Sn2Cu2Ca [C2/m]
functional: SevenNet-0 (machine-learned potential)
remark: without LO-TO splitting
highest zone-center phonon: 195 cm-1

SrCaPBr [R3m]
functional: PBEsol
remark: without LO-TO splitting
highest zone-center phonon: 252 cm-1

Al4B2As5Sb [P3m1]
functional: PBEsol
remark: without LO-TO splitting
highest zone-center phonon: 648 cm-1

Co5USi3 [P4/mmm]
functional: PBEsol
remark: without LO-TO splitting
highest zone-center phonon: 435 cm-1

Sn2MgSrSe4 [Cmmm]
functional: PBEsol
remark: without LO-TO splitting
highest zone-center phonon: 210 cm-1

SnCu4Sr [F-43m]
functional: r²SCAN
remark: without LO-TO splitting
highest zone-center phonon: 209 cm-1

Al5Ga2As7 [R3m]
functional: PET-OMat-S (machine-learned potential)
remark: without LO-TO splitting
highest zone-center phonon: 373 cm-1

FeLa2Te [R-3m]
functional: PBEsol
remark: without LO-TO splitting
highest zone-center phonon: 136 cm-1

Ag7Al [Pmmm]
functional: PBEsol
remark: without LO-TO splitting
highest zone-center phonon: 225 cm-1

C8H6F3NO [P-1], at p = 4.5 GPa
functional: HSE06+D3(BJ)
remark: without LO-TO splitting
highest zone-center phonon: 3498 cm-1

Si2H2Cl4 [P21/c], at p = 4 GPa
functional: LDA
remark: without LO-TO splitting
highest zone-center phonon: 2227 cm-1

SRO (SrRuO3) [P21/m]
functional: PBEsol
remark: without LO-TO splitting
highest zone-center phonon: 726 cm-1

GeSiO4 [F-43m]
functional: r²SCAN
remark: without LO-TO splitting
highest zone-center phonon: 1172 cm-1

TiSiO4 [Cmmm], on the lattice of GeSiO4
functional: r²SCAN
remark: without LO-TO splitting
highest zone-center phonon: 959 cm-1

SbO2IF8 [P21/c]
functional: rVV10
remark: without LO-TO splitting
highest zone-center phonon: 731 cm-1

Al7Ti2 [Fmmm]
functional: SevenNet-l3i5 (machine-learned potential)
remark: without LO-TO splitting
highest zone-center phonon: 537 cm-1

Al6Ag6Ti [Immm]
functional: EAM (force field)
remark: without LO-TO splitting
highest zone-center phonon: 303 cm-1

Pd2Ni3Co5 [Amm2]
functional: EAM (force field)
remark: without LO-TO splitting
highest zone-center phonon: 289 cm-1

GaNi2Co [P4/mmm], biaxially strained by -3% in the (001) plane
functional: PBEsol
remark: without LO-TO splitting
highest zone-center phonon: 308 cm-1

Al5NiWTa [Pmm2]
functional: HSE06
remark: without LO-TO splitting
highest zone-center phonon: 410 cm-1

CsBiSSe [R3m]
functional: PBEsol
remark: without LO-TO splitting
highest zone-center phonon: 219 cm-1

WHfO5 [Pm]
functional: PET-OMat-S (machine-learned potential)
remark: without LO-TO splitting
highest zone-center phonon: 896 cm-1

half-Heusler PbNiTi
functional: PET-OMat-S+D3(BJ) (machine-learned potential)
remark: without LO-TO splitting
highest zone-center phonon: 239 cm-1

Pt4Cd3Al [I4/mmm]
functional: MACE-MPA-0 (machine-learned potential)
remark: without LO-TO splitting
highest zone-center phonon: 237 cm-1

TaGeBi [P4/nmm]
functional: PET-OMat-S (machine-learned potential)
remark: without LO-TO splitting
highest zone-center phonon: 212 cm-1

AlAu6Pd [I4/mmm]
functional: PET-OMat-S (machine-learned potential)
remark: without LO-TO splitting
highest zone-center phonon: 194 cm-1

Bi2RaO6 [P-31m]
functional: PBEsol
remark: without LO-TO splitting
highest zone-center phonon: 552 cm-1

Sr4GeS5 [I4/m]
functional: PET-MAD-S 1.6 (machine-learned potential)
remark: without LO-TO splitting
highest zone-center phonon: 246 cm-1

Ca2Au2STeF2 [P4mm]
functional: LDA
remark: without LO-TO splitting
highest zone-center phonon: 323 cm-1

CoMoTaTi [F-43m]
functional: PBEsol
remark: without LO-TO splitting
highest zone-center phonon: 258 cm-1

Ni2Co3Fe [Amm2]
functional: EAM (force field)
remark: without LO-TO splitting
highest zone-center phonon: 311 cm-1

Sn4As3P [Pm-3m]
functional: PET-OMat-S (machine-learned potential)
remark: without LO-TO splitting
highest zone-center phonon: 156 cm-1